DFT (r2SCAN) gives monoclinic Sr2AuAsO6 (C2/m) a volume of 13.2 Å³/atom.
v2-sregTM gives monoclinic sodium scandium chromium selenide (Na2ScCrSe4) (P2/m) (up-up-down magnetic order) a largest on-site spin moment of 2.923 Bohr magnetons.
DFT (PBEsol) predicts that BaVCoP2 (I-4m2) has a near-Fermi-level density of states (DOS, window half-width ≈ 0.2 eV) of 0.878 states/eV per atom, a spin polarisation of the electronic states near the Fermi level of 31.75 % and a largest on-site spin moment of 0.403 Bohr magnetons.
PET-OMAD-S (machine-learned potential) predicts that rhombohedral Ga7N2As3Sb2 (R3m) (under an applied pressure of 2 GPa) has a volume of 20.2 Å³/atom.
DFT (r2SCAN) gives rhombohedral intermetallic Ti2IrCo (R-3m) a near-Fermi-level density of states (DOS, window half-width ≈ 0.4 eV) of 0.518 states/eV per atom and a largest on-site spin moment of 1.639 Bohr magnetons.
SevenNet-l3i5 (machine-learned potential) gives cubic intermetallic Pt7Ir (Fm-3m) a heat of formation of 0.04 eV per atom.
DFT (PBEsol) gives rhombohedral Al7PAs2Sb4 (R3m) (under an applied pressure of 4 GPa) a hole eff. mass (directional harmonic avg.) of 0.276 m_0.
rev-vdW-DF2 gives 3R-tantalum(IV) selenide a near-Fermi-level density of states (DOS, window half-width ≈ 0.2 eV) of 0.814 states/eV per atom and an average vF of 2.596 10⁵ m/s.
HSE06+D3(BJ) gives trigonal In2GaSe2S (P3m1) (+2.4% shear deformation between [1-100] and [0001]) a calculated bandgap of 1.37 eV.
v2-sregTM predicts that orthorhombic silver titanium tin sulfide (AgTiSnS4) (Imma) (ε_[001] = +2%, uniaxial) has a near-Fermi-level density of states (DOS, window half-width ≈ 0.4 eV) of 0.321 states/eV per atom.
DFT (r2SCAN) predicts that Ba3SrNi4O8 (Imm2) (+0.5% uniaxial strain along [001]) has a total energy per atom referenced to zero strain of 0.125 meV per atom and a uniaxial stress σ (positive in tension) of 0.646 GPa.
HISS gives hexagonal yttrium indium carbide (Y2InC) (P63/mmc) a near-Fermi-level density of states (DOS, window half-width ≈ 0.2 eV) of 0.364 states/eV per atom.
PET-OMAD-S (machine-learned potential) gives orthorhombic Ge6S2SeTe3 (Pmmm) a lowest ω_opt(Γ) (< 0 if imaginary) of -147.2 1/cm.
DFT (r2SCAN) predicts that cubic intermetallic GdSn (Pm-3m) (lattice fixed to that of LaSn) has a magnetization M of 3.75 Bohr magnetons per atom.
evGW@r²SCAN predicts that HfZr2TiO8 (C222) (-3% biaxial strain in the (010) plane) has a calculated bandgap of 6.31 eV.
B3PW91 predicts that SbAsTe3 (C2/m) has a calculated bandgap of 0.62 eV.
DFT (r2SCAN) gives orthorhombic intermetallic Pd5Ni4 (Immm) (ε_[100] = -1%, uniaxial) a largest Pd–ligand distance in the first coordination shell of 2.778 angstrom and an average transverse strain of 0.350 %.
r²SCAN+rVV10 gives tetragonal WSbBi (I4/mmm) (ε = +1.6% along [001], all other strain components zero) a mean nearest-neighbour distance of 2.881 angstrom, a shortest center-to-vertex distance in the Sb coordination polyhedron of 2.945 angstrom and a largest Sb–ligand distance in the first coordination shell of 3.241 angstrom.
optB88-vdW gives In2Al3P4Sb (Imm2) a heat of formation of -0.42 eV per atom.
DFT-LDA predicts that cubic intermetallic IrAg (Pm-3m) has a heat of formation of 0.78 eV per atom.
OFR2 predicts that trigonal intermetallic PdAu2InBi (P3m1) has a near-Fermi-level density of states (DOS, window half-width ≈ 0.2 eV) of 0.437 states/eV per atom.
DFT (PBEsol) gives monoclinic intermetallic Y4CoIrPd (P2/m) a compression modulus of 92 GPa.
DFT (r2SCAN) predicts that rhombohedral aluminum rhodium hydride (AlRhH6) (R-3m) has a crystallographic density Dx of 4.220 g/cm³, a mean nearest-neighbour distance of 1.695 angstrom, a lattice parameter along the a axis of 4.025 angstrom, a lattice parameter c of 11.44 angstrom and a mean bond length between the Al site and its 12 nearest neighbours of 2.216 angstrom.
r²SCAN+rVV10+SOC gives monoclinic CaY2Au2AgIn3 (Cm) (remark: doubtful: it includes the strain energy of another functional's geometry) an E − E(Amm2 ordering) of -3.016 meV per atom.
DFT-LDA gives Al5GaP5As (Pmm2) (remark: doubtful) an electron effective mass of 0.32 m_0.
hybrid DFT (HSE06) gives NiCu6 (R-3) (remark: without LO-TO splitting) a highest-frequency Γ mode without LO–TO splitting of 229 1/cm.
hybrid DFT (HSE06) predicts that trigonal SrPbH2O2ClBr (P3m1) (ε_[11-20] = +0.8%, uniaxial) has a volume of 19.7 Å³/atom.
r²SCAN+SOC predicts that RhTi4Al5 (P4/mmm) has a near-Fermi-level density of states (DOS, window half-width ≈ 0.2 eV) of 0.751 states/eV per atom.
PET-OMat-S (machine-learned potential) predicts that monoclinic intermetallic La3Co2Zn2 (C2/m) has a compression modulus of 49 GPa.
DFT (PBEsol) predicts that Sc3InGaN5 (Imm2) (-4.5% biaxial strain in the (001) plane) has a calculated bandgap of 0.45 eV.
PBEsol+D3(BJ) gives triclinic C15H15N3O2 (P-1) (under an applied pressure of 2 GPa) a calculated bandgap of 1.20 eV.
DFT (PBEsol) predicts that tetragonal intermetallic ScTiCu4In2 (I4mm) has a volume of 15.6 Å³/atom.